| Formula | Symmetry | Case | Theory | Remark | Result |
|---|---|---|---|---|---|
| (001) orthorhombic magnesium zinc oxide Mg₂ZnO₃ surface | #71 | 18.1 Å thick film | HSE06@PBE | - | theoretical smallest direct gap 3.111 eV |
| monoclinic NiPtPdAu intermetallic | #8 | - | PBE | - | maximum local spin moment 0.786 Bohr magnetons |
| hexagonal RuPt intermetallic | #187 | (112̄0) surface plane, 8.2 Å thick film | PET-OMat-S (machine-learned potential) | - | surface formation energy 2.32 J m⁻² |
| Al2B3N5 | R3m | neutral Al vacancy (site 2 of 2), 40-atom cell, from the pure elements | LDA | doubtful: it includes the strain energy of another functional's geometry | ΔE_f 7.86 eV |
| (001) B20 MnSi surface | #198 | 9.0 Å thick film | PBEsol | - | ⟨d_NN⟩ 2.318 Å; slab thickness d between the centres of the outermost atoms 7.554 Å; minimum atomic pair distance r_min 2.280 Å |
| SnBiSbTe₄ | - | sheet | PBE | - | E_vac − E_VBM 5.09 eV |
| MgCdTe2 | P3m1 | (11-20) surface, 4.5 Å film | LDA | - | theoretical band gap E_g 2.55 eV |
| titanium rhenium silicide TiReSi | - | (10-10) film, ~8 Å thick, indexed on the ordered crystal's axes, outermost Re replaced by Co | PBEsol | - | electron work function 4.28 eV |
| SrPt3O4 | Pm-3n | - | PBE | - | volume per atom 13.0 Å^3/atom |
| (110) inverse Heusler Fe₂NiSi surface | - | 3.9 Å thick film | PBEsol | - | ⟨d_NN⟩ 2.364 Å; slab thickness d between the centres of the outermost atoms 2.186 Å; minimum atomic pair distance r_min 2.361 Å |
| monoclinic WSSe | #8 | sheet, layer count 2 | PBE+D3(BJ) | - | ⟨d_NN⟩ 2.449 Å; vertical height h between the lowest and highest atoms 9.686 Å; mean interlayer spacing ⟨d⟩ 6.283 Å |
| LaAgO2 | R-3m | - | SevenNet-l3i5 (machine-learned potential) | - | volume per atom 19.8 Å^3/atom |
| wurtzite AlAs | P63mc | (11-20) surface, 6.1 Å film | PBE | - | ⟨d_NN⟩ 2.455 Å; slab thickness d between the centres of the outermost atoms 4.473 Å; minimum atomic pair distance r_min 2.430 Å |
| rhombohedral indium gallium sulfide InGaS₂ | #160 | sheet, layer count 4 | vdW-DF | doubtful | E_vac − E_VBM 6.33 eV |
| Ba2SnO4 | Pbam | - | PBE | - | orientationally averaged effective hole mass (harmonic average) 1.652 m₀; polycrystalline shear modulus in the Voigt-Reuss-Hill approximation 35.16 GPa; polycrystalline Young's modulus (Hill) 93.18 GPa; maximum phonon frequency at Γ (simulation cell) 542.3 1/cm; VRH Poisson's ratio 0.325; isotropic aggregate V_P 4.655 km/s |
| (112̄0) rhombohedral lanthanum cobalt oxide LaCoO₃ surface | #167 | 5.4 Å thick film | r²SCAN | doubtful: it includes the strain energy of another functional's geometry | surface formation energy 1.39 J m⁻² |